Computed values

compound, symmetry, system, functional, remark, result
clean GaN(10-10), -, "reaction NH2N(CH3)2(g) → NH2* + N(CH3)2* (dissociative adsorption; NH2 goes to the N atom and N(CH3)2 to the Ga atom) at two top atoms that face each other across a trough (bare Ga and bare N), 1.32 nm² cell", r²SCAN+rVV10, -, length of the newly formed N-N bond in the product 1.50 Å; length of the newly formed N-Ga bond in the product 1.90 Å
gas-phase reaction W(CH3)6 + HI → W(CH3)5I + CH4, -, -, transition-state theory with Eckart tunneling on PW6B95-D3(BJ)//ωB97X-D3(BJ), the same calculation in ωB97M-V missed its lab check on rates, log₁₀ of the rate coefficient in cm³ molecule⁻¹ s⁻¹ at 100 °C in the high-pressure limit -19.1; log₁₀ of the rate coefficient in cm³ molecule⁻¹ s⁻¹ at 200 °C in the high-pressure limit -18.1; log₁₀ of the rate coefficient in cm³ molecule⁻¹ s⁻¹ at 300 °C in the high-pressure limit -17.4; log₁₀ of the rate coefficient in cm³ molecule⁻¹ s⁻¹ at 400 °C in the high-pressure limit -16.9
"dissociation of adsorbed (CH3)3CNH2 into CH3C(CH2)(CH3)NH2* and H* on Ru(0001) bearing 1.3 1,5-cyclooctadiene per nm²", -, "1.59 nm² cell, cod: 1,5-cyclooctadiene", RPBE//rev-vdW-DF2, the clean surface's cell may differ in width, ΔETS relative to the clean surface (gas-phase reference for both) 0.38 eV
IrCl3 adsorbed on Si-terminated IrSi(011) (axes b < a < c) precovered with 3.8 N(CH3)2 per nm², -, 1.57 nm² surface supercell, r²SCAN+rVV10//rev-vdW-DF2, "the same calculation in rev-vdW-DF2 missed its lab check on clean surfaces; the layer rearranges into a higher form than its reference, and a lower one may exist; an adsorbed state may be short-lived; it may split as it lands; a bond is so stretched that an adsorbate may be little more than its pieces", weakening of adsorption relative to the clean surface (positive if weaker) 0.55 eV
"aminated monoclinic HfO2(001), with 3.8 bridging NH2 and 3.8 bridging OH per nm², then modified (added HF: 0.9 per nm²)", -, "recoil ejection of F from the surface, kick along the outward normal to the F atom, which has 2 F-Hf bonds to the surface and lies 1.60 Å below the highest atom, 1.06 nm² cell at 0 K, one trajectory after a recoil of 10.18 eV", r²SCAN molecular dynamics, the fragment may still share charge with the slab where its flight was stopped, peak restoring force on F 2.60 eV/Å; upward displacement of the F atom at maximum force 0.72 Å; trajectory angle to the surface normal upon detachment of the fluorine 16 °; parallel kinetic energy E∥ of F on clearing the surface 0.28 eV; slab KE as F clears the surface 0.98 eV; greatest atomic displacement in the substrate at the instant the recoiling F escapes 2.09 Å
the gas-phase oxidative addition Ru(PhEt) + H2S → RuH(PhEt)(SH), -, PhEt: ethylbenzene, PBE0-D3(BJ)//ωB97X-D3(BJ) (ωB97X-V for some structures), the same calculation in ωB97M-V missed its lab check on transition metals' reaction enthalpies, ΔHr(T = 298 K) -239.3 kJ mol⁻¹
MgO, Fm-3m, "Na on Mg's site next to interstitial H, charge -1, spin 1/2, about C3v symmetry, nucleus: Mg with 6 O at 1.98 to 2.12 Å, 3.53 Å from the atom with the most spin, mean of 3 alike", HSE, this charge is never the stable one; the isotropic part lacks core polarization, smallest-magnitude principal value of the ²⁵Mg hyperfine tensor -0.70 MHz; intermediate-magnitude principal value of the ²⁵Mg hyperfine tensor -0.80 MHz; ²⁵Mg HFC principal component Aii (largest in magnitude) -1.29 MHz
surface reaction Zn(C2H5)(ads) + PtF6(ads) → Zn(C2H5)F(ads) + PtF5(ads) on Pt(111), -, -, optB88-vdW//rev-vdW-DF2, "the same calculation in rev-vdW-DF2 missed its lab check; the path may rise further; a lower minimum lies just before the saddle; only an estimate, as no saddle converged; further bonds break past the saddle; the top lies below the separated reactants or products", Ea relative to separately adsorbed reactants -0.29 eV
a-Ga-Zn-O (cation ratio Ga:Zn = 5:1), -, "Ga atom (with a share of the trapped electrons; neighbours O at 1.88, 1.95, 2.03 and 2.09 Å; nearest metal Ga at 2.41 Å; 2.56 Å from the defect) at interstitial H (charge -1; as a hydroxyl; nearest metals Ga at 2.4 Å, Ga at 2.6 Å, Ga at 2.7 Å, Zn at 3.0 Å and Ga at 3.2 Å)", r²SCAN, "not checked against measurements; a learned potential made the glass; metals trap two of the electrons; without the cell's charged background, about 0.2 eV higher per unit of positive charge; with the core hole its sign may differ", initial-state Ga 1s core-level binding energy shift relative to the Ga average in the defect-free film -0.19 eV; initial-state gallium 1s core-electron binding energy minus that of the same atom without the defect -0.01 eV
α-cristobalite SiO2(101) slab with single (Q3) silanols at a coverage of 4.9 nm⁻², -, "O atom (in C4H11O2Si; bonded to C and Si; accepting an H bond from O) of the adsorbed product of the step O-Si(nPr)(OMe)2* + H2O → O-Si(nPr)(OH)(OMe)* + MeOH (earlier: Si(nPr)(OMe)3 binds at O-H and loses OMe as MeOH), coverage 0.61 × 10¹⁴ cm⁻²", HSE06 ΔSCF on r²SCAN+rVV10 geometries, not checked against measurements; the product may have lower forms, core-level O 1s binding-energy shift (relative to O bonded to C and Si in gaseous Si(nPr)(OMe)3) 0.32 eV
non-crystalline In–Ga–Zn oxide with [In]:[Ga]:[Zn] = 1:4:1, -, "O atom (bonded to 3 Ga; 3.60 Å from the defect) at interstitial H (charge -1; as H on metal; nearest metals Ga at 1.7 Å, Ga at 1.8 Å, Ga at 2.7 Å, Ga at 2.9 Å and Zn at 3.2 Å)", HSE06 on r²SCAN geometries, such values missed their lab check; a learned potential made the glass; usually not the lowest form at this charge, ¹⁷O quadrupolar coupling constant C_Q 5.67 MHz
Si, -, "Au_Si–Te_Si pair, charge +1, spin 1, about C3v symmetry, nucleus: Si with 4 Si at 2.35 to 2.36 Å, 5.92 Å from the atom with the most spin, mean of 6 alike", HSE, the ground state is unsure, net spin within the atom's Voronoi cell 0.034 electrons; PAW-sphere s spin population of the atom 0.003 electrons; integrated p spin density inside the atomic PAW sphere 0.013 electrons; d-orbital spin population in the atom's PAW sphere 0.001 electrons
ZnO, -, "V_Zn–H_i pair, M_tot = 2 μ_B at q = +1, M_tot = 1 μ_B at q = 0", DD-r²SCAN + one-dimensional multiphonon theory with HSE06 coupling, "the carrier changes its orbital on the way; from an extrapolated curve; such values missed their lab check badly, and real capture can be far faster", direct MPE hole capture cross section at 300 K (initial charge 0) 1.8e-14 cm²
amorphous Ta2O5 with 4.7 OH groups per square nanometer, -, "reaction O-Zr(NMe2)3* + H2O → O-Zr(NMe2)2(OH)* + HNMe2 (co-reactant's ligand exchange; following O-H* + Zr(NMe2)4 → O-Zr(NMe2)3* + HNMe2; the grafted Zr is bonded to two O and one OH of the surface), surface cell area 1.27 nm²", RPBE//r²SCAN+rVV10, not checked against measurements; one patch of a glass that a learned potential made; the reference surface relaxed to a lower form; the starting fragment isn't quite the equation's, "reactant adsorption energy (negative if bound) -0.46 eV; reaction energy for the lowest-energy site found, between separated reactants and separated products -1.01 eV"
(2×1)-reconstructed Si0.5Ge0.5(100) surface with each dimer atom terminated by one hydrogen atom, -, "etch step (*Ge)(*Si)(*SiH)GeH + HF(g) → (*Si)(*SiH)GeHF + *GeH (HF breaking the Ge-Ge back bond), initial Ge coordination: H 1.54, Si 2.40, Si 2.46, Ge 2.44 Å, 2.44 Å bond broken, cell area 1.22 nm²", r²SCAN+rVV10, one random arrangement of the alloy, dipole change Δμ per cell along the outward surface normal (TS minus starting surface) -0.09 e Å; net charge on the reacting F atom at the transition state from Hirshfeld population analysis -0.15 e; net charge on the reacting H atom at the transition state from Hirshfeld population analysis 0.05 e; change Δp in the outward component of the cell's electric dipole moment from the starting surface to the final state with products adsorbed -0.18 e Å
Zn/Si co-doped rocksalt Al0.67Sc0.33N with 2.08% Zn and 2.08% Si on the cation sites, -, "fully relaxed Al30Sc16SiZnN48 supercell, one special quasi-random structure", DFT-LDA, not checked against measurements, a 4.178 Å
Al7BN8, Cm, "K_i defect, ordered compound, μi set to the pure elements", rev-vdW-DF2 with HSE06 band edges, a lower state may be missing; not checked against measurements, "formation energy (EF = Eg/2) 5.55 eV; energetically most favorable charge state, Fermi level halfway between VBM and CBM 1 e"
CHOH on Rh(111) in the presence of preadsorbed acac (1.3 ligands/nm²), -, "1.57 nm² cell, acac: acetylacetonate", optB88-vdW//rev-vdW-DF2, the same calculation in rev-vdW-DF2 missed its lab check on clean surfaces, "formation energy (gas-phase references: CH4, H2O, H2) 0.96 eV"
the reaction Al(N(CH3)2)2(dmap)* → Al(N(CH3)2)2* + dmap* on Al-terminated Ni2Al3(10-11), -, dmap: 1-dimethylamino-2-propoxide, r²SCAN+rVV10//rev-vdW-DF2, this method puts whole depositions too far uphill, "energy change of the surface reaction, each species adsorbed on its own -0.20 eV"
H diffusion along the coincidence interface of Ru(0001) with O-terminated α-quartz SiO2(0001), -, "13:4 supercell match, relative rotation 13.9°, with the strain (-0.9% and -0.9%) applied to SiO2", RPBE, "the same calculation in r2SCAN missed its lab check; an idealized interface; metastable, as the host can rebuild around the defect; some host atoms leave their sites in the lowest form", E(H_i) − E(most stable H state there) 0.00 eV
wz-GaN with a cation-site Lu concentration of 33.3%, -, "(0001) film, +2% biaxial strain, one Ga32Lu16N48 SQS", GGA-PBEsol, not checked against measurements, piezoelectrically stiffened longitudinal sound velocity along the c axis 5.46 km/s
a-In-Zn-O (cation ratio In:Zn = 1:3), -, "Zn atom (bonded to 4 O; 3.10 Å from the defect) at interstitial H (charge -1; as H on metal; nearest metals Zn at 1.6 Å, In at 1.9 Å, Zn at 2.4 Å, Zn at 3.1 Å and Zn at 3.4 Å)", HSE06 on r²SCAN geometries, "such values missed their lab check; a learned potential made the glass; usually not the lowest form at this charge; the sign means little, as η is near 1", zinc-67 quadrupolar coupling C_Q -12.7 MHz
InAs, -, "Gd_In defect, neutral defects, 1 × 10²⁰ cm⁻³, 300 K, RTA", PBEsol (partly with r²SCAN force constants) + T-matrix and Boltzmann transport, the same calculation in r2SCAN missed its lab check; the host's gap nearly or wholly closes in this functional, frequency below which phonons carry 50% of the heat 0.86 THz; phonon mean free path Λ corresponding to a normalized cumulative thermal conductivity of 50% 160 nm
amorphous In-Ga oxide (In:Ga = 2:1), -, nearest metal to an H on metal at an O vacancy holding one H (charge -1; with two electrons trapped on metals), HSE06 ΔSCF on r²SCAN geometries, not checked against measurements; a learned potential made the glass; most sites may ionize in a larger cell; some sites aren't minima in HSE06; some sites include a lasting rearrangement of the glass; most sites are probably less stable than at charge +1, 1-sigma scatter of the Ga 2p core-electron binding energy shift (ΔCEBE) across 15 sites where the atom concerned is gallium 0.33 eV
non-crystalline In–Ga–Zn oxide with [In]:[Ga]:[Zn] = 2:3:1, -, "O atom (neighbours Ga at 1.86 Å (which has 4 O), Ga at 1.87 Å (4 O), In at 2.20 Å (6 O)), undefected host, quenched structure no. 6", HSE06 ΔSCF on r²SCAN geometries, not checked against measurements; a learned potential made the glass, O 1s core-level shift (CLS) from the mean O binding energy in the pristine film 0.61 eV
NH3 on Mo(110) in the presence of preadsorbed acac (1.7 ligands/nm²), -, "1.75 nm² cell, acac: acetylacetonate", r²SCAN+rVV10//rev-vdW-DF2, the same calculation in rev-vdW-DF2 missed its lab check on clean surfaces; the search may have missed a lower arrangement of the layer, adsorption energy E_ads (negative = bound) -1.12 eV
WC, P-6m2, "fluorine atoms randomly occupying carbon lattice sites, 2.9 defects per 100 lattice sites, i.e. 6% of the C sublattice", GGA-PBEsol, -, "rms displacement u_rms of atoms from their lattice sites 0.04 Å; largest principal strain against the perfect crystal at equal volume, in any cell, uncertain by up to 2 points 0.3 %"
the aqueous cleavage of the Si-C bond of Si(OH)3-CH3 (a cluster model of a low-k organosilicate) by F⁻, -, "no further explicit waters, etchant at 1 mol/L, associative path", ωB97M-V/SMD//B3LYP-D4, "this method missed its lab check; B3LYP-D4 and ωB97M-V disagree, so the saddle may be misplaced; with so few waters the barrier may be far off", contribution of the gas-phase electronic energy to Δ‡G at T = 25 °C 43.7 kJ mol⁻¹; continuum solvation contribution to ΔG‡ at 25 °C 71.3 kJ mol⁻¹; vibrational zero-point term in the activation Gibbs energy at T = 25 °C -6.0 kJ mol⁻¹; thermal enthalpy correction to ΔG‡ (excluding ZPE) at 25 °C -1.8 kJ mol⁻¹; −TΔS contribution to ΔG‡ at 25 °C 5.6 kJ mol⁻¹
SiF2 on a distorted clean cubic TaN(100) surface, -, 0.65 intact molecules per nm², r²SCAN+rVV10, "the thin slab distorts; the surface is metastable, as it has a lower form; a bond of the surface opens", shortest bond length between an F atom of the adsorbate and an Ta atom of the surface 2.27 Å; shortest bond length between an Si atom of the adsorbate and an N atom of the surface 1.66 Å; largest adsorption-induced change in Si-F bond length 0.084 Å
second intermediate in the aqueous cleavage of the Si-O bond of Si(OSi(OH)3)F2-OSi(OH)3 (a cluster model of SiO2) by water (helped by H3PO4), -, "3 further explicit waters, etchant at 1 mol/L, associative path; at this point: adduct", ωB97M-V/SMD//B3LYP-D4, -, Wiberg bond order between the central Si and the leaving O 0.49; IAO charge on the central Si atom 1.97 e; IAO atomic charge on the departing O atom -0.99 e
RuTi, Pm-3m, "C_i diffusion, in 1 bar CH4 + 1 bar H2, dilute limit assumed, compound phases excluded", r²SCAN+rVV10 + harmonic transition-state theory on rescaled r²SCAN geometries and vibrations, not checked against measurements, log10 permeability in atoms/(m·s) at 100 °C -28.4; log10 permeability in atoms/(m·s) at 400 °C -3.3; log10 permeability in atoms/(m·s) at 800 °C 8.5
wurtzite AlN, P63mc, "As on Al's site, net spin 1 μB at charge +1 and 0 μB at charge 0", HSE, one charge is never the lowest (negative U), (+/0) CTL above the VBM 2.94 eV; (+/0) CTL below the CBM 2.66 eV